First-principles data

We ran DFT-r2SCAN on a MgCd2S2Se(100) slab (#44) (10.4 Å film) and found that its surface energy γ is 0.50 J/m2.
When the (110) surface of Mg2NiAg (Fm-3m) (11.1 Å film) is calculated with DFT-HSE06 (remark: doubtful: it includes the strain energy of another functional's geometry), the surface energy γ is 1.03 J/m2.
When a CoCu3(11-20) slab (#187) (6.2 Å film) is calculated with EAM (force field), the surface energy γ is 1.84 J/m2.
When a K2Ag2GeSe4(001) slab (#70) (10.7 Å film) is calculated with rSCAN (remark: doubtful: it includes the strain energy of another functional's geometry), the surface energy γ is 0.20 J/m2.